{"compound": "Sb replacing one Ni atom in the topmost atomic layer of the Ni-terminated (100) surface of δ-Ni2Si", "system": "shortest axis b, longest axis c", "method": "rev-vdW-DF2", "height h of Sb above the top atoms of the bare surface [Å]": 0.63, "displacement Δr of Sb from its nominal lattice site [Å]": 0.64, "Sb–Ni NN distance [Å]": 2.74, "Sb–Si NN distance [Å]": 2.75, "atoms-in-molecules (AIM) charge of antimony [e]": 0.25, "Δr_max (host atoms) [Å]": 0.41}
{"compound": "Sb-substituted tetragonal WSi2(112) (Si-terminated, one Si → Sb, site depth 4.4 Å)", "method": "rev-vdW-DF2", "height h of Sb above the top atoms of the bare surface [Å]": -4.33, "displacement Δr of Sb from its nominal lattice site [Å]": 0.09, "Sb–W NN distance [Å]": 2.66, "Sb–Si NN distance [Å]": 2.71, "atoms-in-molecules (AIM) charge of antimony [e]": 0.03, "Δr_max (host atoms) [Å]": 0.26}
{"compound": "Sb substituting for one Ti atom at a depth of 4.7 Å in Si-terminated C54 TiSi2(111)", "system": "axes chosen so that a < b < c", "method": "rev-vdW-DF2", "remark": "the clean surface is partly reconstructed", "height h of Sb above the top atoms of the bare surface [Å]": -4.83, "displacement Δr of Sb from its nominal lattice site [Å]": 0.16, "Sb–Si NN distance [Å]": 2.62, "Sb–Ti NN distance [Å]": 3.04, "atoms-in-molecules (AIM) charge of antimony [e]": -0.01, "Δr_max (host atoms) [Å]": 0.35}
{"compound": "Sb_W in the outermost atomic layer of W(110)", "method": "rev-vdW-DF2", "height h of Sb above the top atoms of the bare surface [Å]": 0.59, "displacement Δr of Sb from its nominal lattice site [Å]": 0.59, "Sb–W NN distance [Å]": 2.86, "atoms-in-molecules (AIM) charge of antimony [e]": -0.30, "Δr_max (host atoms) [Å]": 0.07}
{"compound": "Sb_Ti in the outermost atomic layer of Ti(0001)", "method": "rev-vdW-DF2", "remark": "magnetic, but relaxed without spin", "height h of Sb above the top atoms of the bare surface [Å]": 0.53, "displacement Δr of Sb from its nominal lattice site [Å]": 0.53, "Sb–Ti NN distance [Å]": 2.96, "atoms-in-molecules (AIM) charge of antimony [e]": -1.29, "Δr_max (host atoms) [Å]": 0.10}
{"compound": "Sb in place of one Ir atom 0.6 Å below the Si-terminated IrSi(011) surface", "system": "axes b < a < c, Sb relaxes off the site", "method": "rev-vdW-DF2", "remark": "metastable, as the impurity lies lower away from the site", "height h of Sb above the top atoms of the bare surface [Å]": 0.94, "displacement Δr of Sb from its nominal lattice site [Å]": 1.67, "Sb–Ir NN distance [Å]": 2.64, "Sb–Si NN distance [Å]": 2.82, "atoms-in-molecules (AIM) charge of antimony [e]": 0.35, "Δr_max (host atoms) [Å]": 0.40}
{"compound": "Sb substituting for one Si atom 4.2 Å beneath the Ru/Si-terminated (110) surface of CsCl-type RuSi", "method": "rev-vdW-DF2", "height h of Sb above the top atoms of the bare surface [Å]": -4.17, "displacement Δr of Sb from its nominal lattice site [Å]": 0.04, "Sb–Ru NN distance [Å]": 2.58, "Sb–Si NN distance [Å]": 2.99, "atoms-in-molecules (AIM) charge of antimony [e]": 0.69, "Δr_max (host atoms) [Å]": 0.14}
{"compound": "Sb in place of one Mo atom 2.3 Å below the stepped Mo(321) surface", "method": "rev-vdW-DF2", "height h of Sb above the top atoms of the bare surface [Å]": -2.32, "displacement Δr of Sb from its nominal lattice site [Å]": 0.03, "Sb–Mo NN distance [Å]": 2.74, "atoms-in-molecules (AIM) charge of antimony [e]": -0.20, "Δr_max (host atoms) [Å]": 0.28}
{"compound": "Sb substituting for one Al atom at a depth of 2.1 Å in Al/Ni-terminated NiAl(110)", "method": "rev-vdW-DF2", "height h of Sb above the top atoms of the bare surface [Å]": -2.06, "displacement Δr of Sb from its nominal lattice site [Å]": 0.07, "Sb–Ni NN distance [Å]": 2.50, "Sb–Al NN distance [Å]": 2.94, "atoms-in-molecules (AIM) charge of antimony [e]": 0.01, "Δr_max (host atoms) [Å]": 0.15}
{"compound": "Ta(110) slab with a single Sb-for-Ta substitution at 2.2 Å depth", "method": "rev-vdW-DF2", "height h of Sb above the top atoms of the bare surface [Å]": -2.32, "displacement Δr of Sb from its nominal lattice site [Å]": 0.08, "Sb–Ta NN distance [Å]": 2.89, "atoms-in-molecules (AIM) charge of antimony [e]": -0.74, "Δr_max (host atoms) [Å]": 0.10}
{"compound": "Sb_Cu in the outermost atomic layer of Cu(110)", "method": "rev-vdW-DF2", "height h of Sb above the top atoms of the bare surface [Å]": 0.52, "displacement Δr of Sb from its nominal lattice site [Å]": 0.52, "Sb–Cu NN distance [Å]": 2.64, "atoms-in-molecules (AIM) charge of antimony [e]": 0.04, "Δr_max (host atoms) [Å]": 0.06}
{"compound": "Al(111) slab with a single Sb-for-Al substitution at 2.4 Å depth", "method": "rev-vdW-DF2", "height h of Sb above the top atoms of the bare surface [Å]": -2.32, "displacement Δr of Sb from its nominal lattice site [Å]": 0.07, "Sb–Al NN distance [Å]": 2.92, "atoms-in-molecules (AIM) charge of antimony [e]": -1.16, "Δr_max (host atoms) [Å]": 0.18}
{"compound": "Sb_Ir in the outermost atomic layer of Ir(100)", "method": "rev-vdW-DF2", "remark": "the real surface reconstructs, unlike this one", "height h of Sb above the top atoms of the bare surface [Å]": 0.57, "displacement Δr of Sb from its nominal lattice site [Å]": 0.57, "Sb–Ir NN distance [Å]": 2.82, "atoms-in-molecules (AIM) charge of antimony [e]": 0.59, "Δr_max (host atoms) [Å]": 0.04}
{"compound": "Sb in place of one Ni atom 3.8 Å below the Si-terminated NiSi2(111) surface", "method": "rev-vdW-DF2", "remark": "metastable, as a structure with a displaced host atom lies lower", "height h of Sb above the top atoms of the bare surface [Å]": -3.48, "displacement Δr of Sb from its nominal lattice site [Å]": 0.34, "Sb–Si NN distance [Å]": 2.66, "atoms-in-molecules (AIM) charge of antimony [e]": -0.07, "Δr_max (host atoms) [Å]": 0.76}
{"compound": "one Sb atom replacing one Si atom 4.5 Å under the Si-terminated (111) face of CoSi2", "method": "rev-vdW-DF2", "height h of Sb above the top atoms of the bare surface [Å]": -4.49, "displacement Δr of Sb from its nominal lattice site [Å]": 0.05, "Sb–Co NN distance [Å]": 2.42, "Sb–Si NN distance [Å]": 2.76, "atoms-in-molecules (AIM) charge of antimony [e]": 0.34, "Δr_max (host atoms) [Å]": 0.20}
{"compound": "Sb in place of one Pd atom 3.9 Å below the Pd(100) surface", "method": "rev-vdW-DF2", "height h of Sb above the top atoms of the bare surface [Å]": -3.83, "displacement Δr of Sb from its nominal lattice site [Å]": 0.05, "Sb–Pd NN distance [Å]": 2.77, "atoms-in-molecules (AIM) charge of antimony [e]": 0.79, "Δr_max (host atoms) [Å]": 0.09}